PbAg2I4 (C2/m); DFT (r2SCAN); average first-shell bond length around the I site: 2.948 angstrom
GaSeI (P21/m); r2SCAN+D3(BJ); average first-shell bond length around the I site: 2.482 angstrom
CsVI6 (C2/m); DFT-PBEsol; average first-shell bond length around the I site: 2.675 angstrom
Tl2PdHgI6 (C2/m); DFT (r2SCAN); average first-shell bond length around the I site: 2.639 angstrom